Calculated properties

| formula | symmetry | system | theory | remark | result |
|---|---|---|---|---|---|
| organosilicate glass (SiCOH) with CH3/Si = 1 (Si$_{22}$C$_{22}$O$_{33}$H$_{66}$ model) | - | reaction Si-O + NH3 → Si-NH2 + H-O of one molecule with one Si-O bond, at one 1.63 Å bond picked for a low transition state, with the attacked Si bonded to 3 O and 1 C, and the leaving O to 2 Si at an angle of 140° to the bond, with the molecule beside it, before it reacts | r2SCAN+rVV10 | the glass is a bond-switching model; other bonds change too | interatomic distance from the attacked Si center to the leaving-group O 1.63 Å; distance from the molecule-derived N to the attacked Si site 3.43 Å; interatomic distance between the reacting molecule's N and the migrating H 1.02 Å; distance between the leaving O and the transferred H 3.15 Å |
| Au_5 on Ru(0001)-(2×2)-O (0.25 ML, hcp sites) | - | unreacted with the surface | DFT (PBEsol) | the same calculation in r2SCAN+rVV10 missed its lab check; a larger cell may hold a lower, longer shape | energy of the heaped or upright form less the flat-lying form 0.26 eV |
| hydroxylated m-ZrO$_{2}$($\bar{1}$11) slab carrying 4.5 bridging OH per nm² | - | reaction O-H* + MoO2Cl2 → O-MoO2Cl* + HCl at a full inhibitor layer of acetylacetone (enol) (bound by Hacac + OH* → C5H7O2* + H2O; 3.0 per nm²), less one molecule per cell,, 1.33 nm² cell, gas at 10 Pa | transition-state theory on ωB97M-V//r2SCAN+rVV10 | not checked against measurements; from a constrained structure, not a true saddle; the reference layer relaxed to a lower form; with estimated vibrations | log10 of the site-normalized net reaction rate in s⁻¹ at 250 °C, with competing channels neglected 4.2; log10 of the site-normalized net reaction rate in s⁻¹ at 400 °C, with competing channels neglected 4.2; log10 of the site-normalized net reaction rate in s⁻¹ at 550 °C, with competing channels neglected 4.1 |
| wurtzite AlN with Sc on 33.3% of the cation sites | - | (0001) film at +3% biaxial strain, one quasi-random Al32Sc16N48 cell | r2SCAN+rVV10 | not checked against measurements | longitudinal wave velocity along the c axis at constant electric displacement 8.39 km s⁻¹ |
| neutral loss of MnH from rearranged gaseous MnH$_{2}$⁺ yielding H⁺ | - | - | ωB97M-V//ωB97X-D3(BJ) | not checked against measurements; unsure, as CCSD(T) disagrees; a ground state's spin is unsure | dissociation energy D_0 8.28 eV |
| substitutional H_O defect at the (010) 180° domain wall of Pca2_1 HfO$_{2}$ | - | with the tetragonal pattern reversed and the polar layers in register, which is locally Pbca, charge +1, defect at (0.25, 0.75, 0.25) of the non-polar parent's cell, 3-fold O site, one defect per 53 Å² of wall, wall moving with oxygen crossing the cation plane | HSE06 on r2SCAN+rVV10 geometries | not checked against measurements; uncorrected for its images' field, which can attract the wall | energy barrier for the domain wall to step through the defect in the easier direction 0.883 eV; energy barrier for the domain wall to step through the defect in the harder direction 0.978 eV; overall migration barrier of the domain wall past the defect in the easier direction 1.090 eV; overall energy barrier for the domain wall to pass the defect, harder direction 1.092 eV |
| (010) surface of fluorinated β-Ga$_{2}$O$_{3}$, 11.6 F atoms/nm² | - | reaction Ga* + 3 F* + 2 HBr(g) → Ga vacancy + GaFBr2(g) + 2 HF(g) at a top Ga atom (originally bonded to 3 F and 2 O), 1.37 nm² cell | rev-vdW-DF2//r2SCAN+rVV10 | r2SCAN+rVV10 missed its lab check on which materials etch; the surface is metastable, as it has a lower form | total reaction energy per atom removed 2.92 eV |
| B3-type GaN:Si with cation-site occupancies of 12.5% Si and 4.17% compensating vacancies | - | stress-free, one quasi-random Ga40Si6N48 cell | HSE06 on r2SCAN+rVV10 geometries | not checked against measurements | energy relative to the wurtzite phase 19.5 meV per formula unit |
| 1.56 at.% Al-substituted Ge (Fd-3m, impurity density 6.8×10²⁰ cm⁻³) | - | periodic array of neutral dopants, at the undoped r2SCAN lattice, no spin-orbit coupling, conduction band edge taken at L | LAK on r2SCAN geometries | not checked against measurements | doped-to-undoped band velocity ratio at the Fermi surface, corrected for supercell band folding 0.99; band-unfolding weight on the Fermi surface 96 %; relative Al weight in the band's Fermi-surface states 1.8 %; site-projected band weight at the Fermi surface (replaced atom, before doping) 1.6 % |
| cleavage of the Si–N bond of the silicon nitride cluster model Si(NH$_{2}$)$_{2}$(OH)-NHSiH$_{3}$ by H$_{3}$PO$_{4}$ in aqueous solution | - | 3 further explicit waters, etchant at 1 mol/L, associative path | ωB97M-V/SMD//B3LYP-D4 | this method missed its lab check; probably overstates the barrier, as another protonated group would leave first; ωB97M-V's Si-N barriers are far below those from measured etch rates | Gibbs free energy barrier at 25 °C (largest rise from the reactants or any preceding minimum, including off-path minima) 55.7 kJ mol⁻¹; log10 of the Eyring rate constant per bond (s⁻¹) at 25 °C and 1 M etchant 3.0 |
| 4H-carborundum | P6$_{3}$mc | Be$_\text{Si}$, on the hexagonal site of Si, net spin 2 μB at charge 0 and 1 μB at charge -1 | DD-r2SCAN + one-dimensional multiphonon theory with HSE06 coupling | the spin is unsure; the carrier changes its orbital on the way; from an extrapolated curve; near or past the s-wave limit, so it only shows fast capture; such values missed their lab check badly, and real capture can be far faster | direct NMP hole capture cross section, 300 K, charge state -1 1.2e-12 cm² |
| β-Si$_{3}$N$_{4}$(0001) surface with 6.0 NH$_{2}$ groups and 6.0 NH groups per nm² | - | etch step (*N)2(*NH)SiH + HF(g) → (*N)2SiHF···*NH2 (HF adding across the Si-N back bond (to *NH)), 1.50 nm² cell | r2SCAN+rVV10 | this method missed its lab check on barriers; a higher saddle may lie on the way | E$_{a}$ (from the adsorbed state) 1.13 eV; E(TS) − E(separated reactants) 0.36 eV; ΔE‡_rev 0.38 eV |
| gas-phase DEA pathway of Rh(O$_{2}$CH)$_{2}$ with Rh(O$_{2}$CH)⁻ as the ionic fragment and O$_{2}$CH as the neutral fragment | - | - | r2SCAN-D4//ωB97X-D3(BJ) | not checked against measurements; a ground state's spin is unsure | thermodynamic threshold energy at 0 K 2.78 eV |
| gas-phase reaction Al(OMe)3 + NH3 → Al(NH2)(OMe)2 + MeOH | - | - | transition-state theory on r2SCAN-D4//PBE0-D3(BJ) | not checked against measurements; the saddle lies below the separated products; the reactants first form a complex; the barrier from the reactants' complex may be much higher | log10 of the reaction frequency per molecule (s⁻¹) in 100 Pa of co-reactant at 200 °C 3.6; log10 of the reaction frequency per molecule (s⁻¹) in 100 Pa of co-reactant at 300 °C 4.5; log10 of the reaction frequency per molecule (s⁻¹) in 100 Pa of co-reactant at 400 °C 5.1 |
| methylated a-SiO$_{2}$ slab modeling SiOCH, bearing 2.8 Si-CH$_{3}$ groups and 1.4 OH groups per nm² | - | reaction [C2H3O2]* + RuCp2 → C5H5* + [C2H3O2]Ru(C5H5) (RuCp2 = bis(cyclopentadienyl)ruthenium) at a full inhibitor layer of acetic acid (bound by AcOH + OH* → C2H3O2* + H2O; 0.7 per nm²), 1.45 nm² cell | r2SCAN+rVV10 | not checked against measurements; one patch of a glass that a learned potential made; the by-product is still bonded; the slab may have a lower form | ΔE$_{rxn}$ from separated reactants to the byproduct-bound intermediate 2.02 eV |
| gas-phase dissociative ionization e⁻ + Rh(PMe3) → Rh⁺ + PMe3 + 2 e⁻ | - | - | r2SCAN-D4//ωB97X-D3(BJ) | not checked against measurements; an atom's spin-orbit lowering may be too small | thermodynamic threshold energy at 0 K 9.99 eV |
| ZrO$_{2}$:Sr (Pca2₁, 3.12% cation-site substitution, 1.56% of O sites vacant for charge balance) | - | stress-free, one quasi-random Zr31SrO63 cell, single domain, axis 1 the long one and 3 along the polarization as counted from fluorite | DFT (PBEsol) | not checked against measurements | stiffness tensor element c$_{11}$ 348 GPa; stiffness tensor element c$_{22}$ 352 GPa; stiffness tensor element c$_{33}$ 349 GPa; stiffness tensor element c$_{23}$ 119 GPa; stiffness tensor element c$_{13}$ 110 GPa; stiffness tensor element c$_{12}$ 139 GPa |
| the gas-phase reaction Al(N(CH3)2)2(dmap) → Al(CH3N(CH2)CH2CH(CH3)O)(N(CH3)2) + HN(CH3)2 | - | dmap: 1-dimethylamino-2-propoxide | r2SCAN+rVV10//PBE0-D3(BJ) | not checked against measurements | heat of reaction, ΔH, at 298 K 192.5 kJ mol⁻¹ |
| gaseous ZrF4(NCMe) | - | name: (acetonitrile)tetrafluorozirconium | ωB97M-V//ωB97X-D3(BJ) | - | C 2p character of the excess-electron orbital in the relaxed anion 35 %; N 2p character of the excess-electron orbital in the relaxed anion 32 %; C 2s character of the excess-electron orbital in the relaxed anion 11 %; Zr 4d character of the excess-electron orbital in the relaxed anion 8 %; H 1s character of the excess-electron orbital in the relaxed anion 4 %; added-electron orbital character not attributable to occupied free-atom shells (geometry-optimized anion) 7 % |
| SiO$_{2}$ on (110)-oriented Si$_{0.75}$Ge$_{0.25}$ strained to match the silicon lattice | - | O atom (bonded to 2 Si at 1.62 Å with an angle of 121°; 5.1 Å into the amorphous SiO2 from the interface) in a stack | PBEsol ΔSCF on HSE06 geometries | atoms' shifts narrowly missed their lab check; one small model of the interface | O 1s XPS peak shift towards higher binding energy from the average position inside the amorphous SiO$_{2}$ -0.08 eV; O 1s BE shift due to initial-state effects, relative to the average BE inside the a-SiO$_{2}$ layer -0.08 eV; final-state (relaxation) component of the O 1s chemical shift referenced to the mean peak position inside the amorphous SiO$_{2}$ 0.00 eV |
| dissociation of adsorbed cyclo[CCCH$_{2}$CH$_{2}$CCHCH$_{2}$CH$_{2}$] into cyclo[CCCH$_{2}$CH$_{2}$CHCCH$_{2}$CH]* and H* on Ir(211) | - | - | harmonic transition-state theory on r2SCAN+rVV10//rev-vdW-DF2 | the same calculation in rev-vdW-DF2 missed its lab check on barriers | log10 of the forward rate coefficient in s⁻¹ at 200 °C 6.5; log10 of the forward rate coefficient in s⁻¹ at 300 °C 7.7; log10 of the forward rate coefficient in s⁻¹ at 400 °C 8.5; log10 of the reverse rate constant in s⁻¹ at 300 °C, per site at unit coverages 3.6 |
| SiClCH2CHCH2 adsorbed on Ni-terminated δ-Ni2Si(100) (axes b < a < c) | - | - | RPBE//rev-vdW-DF2 | the same calculation in rev-vdW-DF2 missed its lab check | ΔE$_{f}$ [CH$_{4}$(g)/SiH$_{4}$(g)/HCl(g)/H$_{2}$(g) reference] 1.68 eV |
| hydrogen interstitial in the subsurface region of Rh(111) | - | the most weakly bound atom of an adsorbed layer of 10.6 H atoms/nm² (6 per cell), with the others left on the surface, most stable site 2.15 to 4.3 Å deep | r2SCAN+rVV10 on rescaled rev-vdW-DF2 geometries | the same calculation in rev-vdW-DF2 missed its lab check on pure metals; the slab may have a lower magnetic state | relative energy vs. surface H 0.83 eV |
| aluminium oxide | R$\bar{3}$c | brittle cleavage parallel to the (11$\bar{2}$0) crystallographic plane, corundum-type structure, cut between atomic planes 0.54 Å apart, with O outermost on both sides | DFT (r2SCAN) | not checked against measurements | Griffith work of fracture after relaxation in a 1×1 in-plane cell (both fracture surfaces together) 4.58 J/m2; rigid W$_{sep}$ (both faces together, unrelaxed) 6.07 J/m2; maximum traction under rigid separation 49.7 GPa; critical opening δ$_{c}$ at peak cohesive stress 0.45 Å; ideal work of separation per severed bond (no relaxation) 1.69 eV |